{"formula": "orthorhombic ScO (scandium monoxide)", "sg": "Pmmn, no. 59", "case": "(101) surface, outermost layer 2 O, subsurface O", "xc": "DFT-r2SCAN", "outer atoms move out from slab middle (O) [Å]": -0.11}
{"formula": "trigonal IrMgAsO6 (0001) surface", "sg": "P-31c, no. 163", "case": "outermost layer a half-occupied layer of Mg, subsurface 3 O", "xc": "DFT-r2SCAN", "outer atoms move out from slab middle (Mg) [Å]": -1.57}
{"formula": "monoclinic UO2(SeO3) (uranyl selenite)", "sg": "P2_1/m, no. 11", "case": "(101) surface, outermost layer 2 O, subsurface 2 O and O", "xc": "r2SCAN+rVV10", "outer atoms move out from slab middle (O) [Å]": 0.18}
{"formula": "monoclinic Sr2CuP2O8 (20-1) surface", "sg": "C2/m, no. 12", "case": "outermost layer Sr, subsurface O", "xc": "DFT-r2SCAN", "outer atoms move out from slab middle (Sr) [Å]": -0.38}
{"formula": "orthorhombic LiNa3P2O7 (110) surface", "sg": "C222_1, no. 20", "case": "outermost layer Na, subsurface O (out of LiO), Li (out of LiO), O and NaPO", "xc": "DFT-r2SCAN", "outer atoms move out from slab middle (Na) [Å]": -0.53}
{"formula": "ZnIn2SnSb4", "sg": "I-42m", "case": "(001) surface, ending in half a plane of In over 2 Sb", "xc": "r2SCAN+rVV10", "outer atoms move out from slab middle (In) [Å]": -1.36}
{"formula": "monoclinic Ca3MgSi2O8 (tricalcium magnesium disilicate)", "sg": "P2_1/c, no. 14", "case": "(101) surface, outermost layer Ca, subsurface Ca2O2", "xc": "DFT-r2SCAN", "outer atoms move out from slab middle (Ca) [Å]": -0.11}
{"formula": "tetragonal CuZr4P (101) surface", "sg": "P4/mcc, no. 124", "case": "outermost layer 2 Zr, subsurface CuP", "xc": "DFT-r2SCAN", "outer atoms move out from slab middle (Zr) [Å]": -0.17}
{"formula": "monoclinic IrBiSr2O6 (111) surface", "sg": "P2_1/c, no. 14", "case": "outermost layer O, subsurface O and 2 O", "xc": "DFT-r2SCAN", "outer atoms move out from slab middle (O) [Å]": -0.49}
{"formula": "orthorhombic Ta3O7F (131) surface", "sg": "Cmmm, no. 65", "case": "outermost layer a half-occupied layer of OF, subsurface 2 O", "xc": "DFT-r2SCAN", "outer atoms move out from slab middle (F) [Å]": 0.65, "outer atoms move out from slab middle (O) [Å]": -0.14}
{"formula": "α′-InAg3 (110) surface", "sg": "Pm-3m, no. 221", "case": "outermost layer a half-occupied layer of AgIn, subsurface 2 Ag", "xc": "DFT-r2SCAN", "outer atoms move out from slab middle (Ag) [Å]": -0.18, "outer atoms move out from slab middle (In) [Å]": -0.06}
{"formula": "Sr3Ga4", "sg": "Immm", "case": "(013) surface, ending in half a plane of Sr over Ga", "xc": "DFT-r2SCAN", "outer atoms move out from slab middle (Sr) [Å]": -0.23}
{"formula": "monoclinic IrYCa2O6 (010) surface", "sg": "P2_1/c, no. 14", "case": "outermost layer O, subsurface O", "xc": "DFT-r2SCAN", "outer atoms move out from slab middle (O) [Å]": -0.25}
{"formula": "Li3LaAs2", "sg": "P-3m1", "case": "(01-12) surface, ending in As over Li", "xc": "DFT-r2SCAN", "outer atoms move out from slab middle (As) [Å]": -0.15}
{"formula": "orthorhombic Sc5Ge2Te2 (001) surface", "sg": "Cmce, no. 64", "case": "outermost layer a half-occupied layer of ScTe2, subsurface Ge", "xc": "DFT-r2SCAN", "outer atoms move out from slab middle (Sc) [Å]": -0.10, "outer atoms move out from slab middle (Te) [Å]": 0.07}
{"formula": "monoclinic C2H4LiO5P (021) surface", "sg": "P2_1/c, no. 14", "case": "outermost layer H, subsurface a half-occupied layer of H, LiO and 2 O", "xc": "r2SCAN+rVV10", "outer atoms move out from slab middle (H) [Å]": -0.17}